We ran r²SCAN on recoil-free γ-ray resonance absorption by ruthenium-99 in RuNiFeNb (#47) and found that its δ(Ru) relative to metallic Ru is 0.03 mm/s, its eQV_zz(Ru) is -0.47 mm/s, its zz component of the Ru electric-field-gradient tensor in its principal axis system is -6.11 ×10²¹ V/m² and its EFG asymmetry (Ru) is 0.17.

When recoil-free γ-ray resonance absorption by ruthenium-99 in RhRuTaMg (#216) is calculated with r²SCAN, the δ(Ru) relative to metallic Ru is -0.22 mm/s and the eQV_zz(Ru) is 0.00 mm/s.

We ran r²SCAN on recoil-free γ-ray resonance absorption by ruthenium-99 in InRuCo<sub>2</sub>C (#123) and found that its δ(Ru) relative to metallic Ru is -0.49 mm/s, its eQV_zz(Ru) is -0.54 mm/s, its zz component of the Ru electric-field-gradient tensor in its principal axis system is -6.96 ×10²¹ V/m² and its EFG asymmetry (Ru) is 0.00.

When recoil-free γ-ray resonance absorption by ruthenium-99 in Zn<sub>5</sub>RuHf<sub>6</sub> (#65) is calculated with r²SCAN, the δ(Ru) relative to metallic Ru is 0.14 mm/s, the eQV_zz(Ru) is 0.17 mm/s, the zz component of the Ru electric-field-gradient tensor in its principal axis system is 2.17 ×10²¹ V/m² and the EFG asymmetry (Ru) is 0.01.

We ran r²SCAN on recoil-free γ-ray resonance absorption by ruthenium-99 in IrRuY<sub>2</sub>Ge<sub>2</sub> (#26) and found that its δ(Ru) relative to metallic Ru is -0.40 mm/s, its eQV_zz(Ru) is 0.49 mm/s, its zz component of the Ru electric-field-gradient tensor in its principal axis system is 6.29 ×10²¹ V/m² and its EFG asymmetry (Ru) is 0.61.

We ran r²SCAN on recoil-free γ-ray resonance absorption by ruthenium-99 in FeRu<sub>2</sub>Si (#123) and found that its δ(Ru) relative to metallic Ru is -0.34 mm/s, its eQV_zz(Ru) is 0.00 mm/s, its zz component of the Ru electric-field-gradient tensor in its principal axis system is 0.045 ×10²¹ V/m² and its EFG asymmetry (Ru) is 0.00.

We ran r²SCAN on the 99Ru Mössbauer spectrum of Pa3Ru2RhGa3 (P-62m) and found that its δ(Ru) relative to metallic Ru is 0.17 mm/s, its eQV_zz(Ru) is 1.26 mm/s, its zz component of the Ru electric-field-gradient tensor in its principal axis system is 16.2 ×10²¹ V/m² and its EFG asymmetry (Ru) is 0.00.

When recoil-free γ-ray resonance absorption by ruthenium-99 in RuNi<sub>14</sub>Fe (#38) is calculated with r²SCAN, the δ(Ru) relative to metallic Ru is 0.03 mm/s, the eQV_zz(Ru) is -0.19 mm/s, the zz component of the Ru electric-field-gradient tensor in its principal axis system is -2.45 ×10²¹ V/m² and the EFG asymmetry (Ru) is 0.12.